perovskite SrTiO3 with 4 Sr replaced by Ba and 4 Ti by Zr in a supercell of 8 formula units, a single unstressed quasi-random cell; HSE06 on r2SCAN+rVV10 geometries (remark: not checked against measurements); formation energy relative to 0.5 perovskite SrTiO3 + 0.5 perovskite BaZrO3: 162.4 meV per formula unit